Calculated properties

DFT (r2SCAN) run on Sr2Cu2CoO2S2 [I4/mmm] finished: energy of formation = -1.55 eV per atom